Calculated properties

Task: estimate the DFT-r2SCAN result for NiPdCuGa (No. 119).
Answer: g(EF) 0.27 per eV per atom

Task: estimate the DFT-r2SCAN result for V4AuGeN2 (No. 187).
Answer: g(EF) 0.46 per eV per atom